crystal  symmetry  theory  formation energy from the elements [eV atom⁻¹]
(SBr3)(AsF6)  P21/c  r²SCAN+rVV10  -1.5
RaNiAtO6  C2  r²SCAN+U  -1.2
Au12In3Sn  Pmm2  r²SCAN  -0.1
SrPdPtGe2  P4/nmm  r²SCAN  -0.8
Na2Pb2OsO6  C2/m  r²SCAN  -1.3
BaAu4Sn12  Im-3  r²SCAN  -0.2
Na2AlCrO4  P2/m  r²SCAN+U  -2.6
LaAc(AsO4)2  I-4m2  r²SCAN  -2.6
Y4NiZn3  P4/mmm  r²SCAN  -0.4
CsPtH2F8  P-1  r²SCAN  -1.8
SrFeF5  C2/c  r²SCAN+U  -3.3
ScNiPdZn  F-43m  r²SCAN  -0.6
MgMnPt2  Cmmm  r²SCAN  -0.8
Pd3Au2Bi2  C2/m  r²SCAN  -0.1
AgAu5Sn6  C2/m  r²SCAN  0.0
Ca5Pd2Au  I4/mcm  r²SCAN  -0.6
Ca2Pd5Pt5  Pmmm  r²SCAN  -0.5
ScPtZn2  Pmmn  r²SCAN  -0.8
Dy2FeGa8  P4/mmm  r²SCAN  -0.4
Y12Ni6Zn  Im-3  r²SCAN  -0.3
Au2ZrGa  Fm-3m  r²SCAN  -0.5
Sr3Rh2Ga2  Pbcm  r²SCAN  -0.5
Cu4TeSe2S  I-4  r²SCAN  -0.2
TiNbN  Pmmn  r²SCAN  -1.2